DFT results

According to HSE06, BiSbIn2S6 in Pm (remark: doubtful: it includes the strain energy of another functional's geometry) has a mixing enthalpy with respect to P21/m BiInS3 and P21/m SbInS3 of -0.246 meV/atom.